Computed values

With DFT (r2SCAN), we obtain for the (1 0 0) face of IrPtNi<sub>2</sub>Al<sub>4</sub> in #107 (6.1-Å-thick slab) a specific surface energy of 1.76 J/m². With hybrid DFT (HSE06), we obtain for the (0 1 0) face of Mg<sub>2</sub>Zn<sub>2</sub>Se<sub>3</sub>Te in #8 (8.3-Å-thick slab) a specific surface energy of 0.37 J/m². With hybrid DFT (HSE06), we obtain for the (1 0 1) face of LaY<sub>4</sub>Ag in #123 (10.4-Å-thick slab) (remark: doubtful: it includes the strain energy of another functional's geometry) a specific surface energy of 1.03 J/m². With DFT (LDA), we obtain for the (0 1 0) face of Hf<sub>5</sub>Ga in #65 (13.1-Å-thick slab) (remark: doubtful: it includes the strain energy of another functional's geometry) a specific surface energy of 2.17 J/m². With r²SCAN+rVV10, we obtain for the (10-10) face of Y<sub>3</sub>CoAl<sub>3</sub>Sn<sub>2</sub> in #189 (6.2-Å-thick slab) a specific surface energy of 1.26 J/m². Calculations on the (1 0 0) face of CaMgIn in #62 (7.7-Å-thick slab) with DFT (LDA) (remark: doubtful: it includes the strain energy of another functional's geometry) yield a specific surface energy of 0.83 J/m². Calculations on the (0 1 0) face of Mn<sub>5</sub>FeCo<sub>6</sub> in #65 (6.0-Å-thick slab) with r²SCAN+rVV10 (remark: doubtful: it includes the strain energy of another functional's geometry) yield a specific surface energy of 2.70 J/m². With DFT (LDA), we obtain for the (0 0 1) face of TiWO<sub>3</sub> in #12 (13.3-Å-thick slab) (remark: doubtful: it includes the strain energy of another functional's geometry) a specific surface energy of 1.31 J/m².